Computed values

C40 VSi2 (P6_422, hexagonal), (0001) surface plane, film thickness 12.6 Å
functional: PBEsol
surface energy γ: 2.36 J/m^2

Na2PS3 (C2/m), (110) surface, 11.1 Å film
functional: PBEsol
surface energy γ: 0.18 J/m^2

BaZrO3 (I4/mcm, tetragonal), (100) surface plane, film thickness 11.9 Å
functional: rigid-ion Morse (force field)
remark: doubtful
surface energy γ: 2.14 J/m^2

TiTaNb2C4 (P4mm, tetragonal), (110) surface plane, film thickness 8.8 Å
functional: PBEsol
surface energy γ: 1.70 J/m^2

AuCuSn2 (Imm2, orthorhombic), (010) surface plane, film thickness 10.7 Å
functional: MACE-MPA-0 (machine-learned potential)
surface energy γ: 0.76 J/m^2

ordered W0.5Mo0.5Ge0.5Si1.5 (Amm2, orthorhombic), (010) surface plane, film thickness 9.1 Å
functional: PET-MAD-S 1.6 (machine-learned potential)
surface energy γ: 2.02 J/m^2

Ge2SiC (P3m1, trigonal), (11-20) surface plane, film thickness 3.5 Å
functional: LDA
remark: doubtful: it includes the strain energy of another functional's geometry
surface energy γ: 0.71 J/m^2

orthorhombic MgSiN2 (Pna2_1, orthorhombic), (100) surface plane, film thickness 7.9 Å
functional: PET-OMAD-S (machine-learned potential)
surface energy γ: 1.94 J/m^2

L10 NiFe, (110) surface plane, film thickness 8.9 Å
functional: PET-OMat-S (machine-learned potential)
surface energy γ: 2.48 J/m^2

L12 ScIn3, (111) surface plane, film thickness 12.9 Å
functional: PBEsol
surface energy γ: 0.71 J/m^2

tetragonal WSi2, (001) surface plane, film thickness 15.7 Å
functional: r²SCAN
remark: doubtful: it includes the strain energy of another functional's geometry
surface energy γ: 2.65 J/m^2

vacancy-ordered double perovskite Cs2TeI6, (111) surface plane, film thickness 20.1 Å
functional: PBEsol
surface energy γ: 0.06 J/m^2

SrCaSTe (R3m), (11-20) surface, 4.4 Å film
functional: PBE
surface energy γ: 0.48 J/m^2

A-type Y2O3 (P-3m1), (0001) surface, 5.8 Å film
functional: PBEsol
surface energy γ: 0.87 J/m^2
expt.: Y2O3 (cubic, Ia-3): mean surface energy = 1.66 J/m² (surface enthalpy)

PdNiSi2 (Pmc21), (010) surface, 17.8 Å film
functional: PBEsol
remark: doubtful: it includes the strain energy of another functional's geometry
surface energy γ: 2.12 J/m^2

3R-AgInO2, (11-20) surface plane, film thickness 9.9 Å
functional: LAK
remark: doubtful: it includes the strain energy of another functional's geometry
surface energy γ: 1.06 J/m^2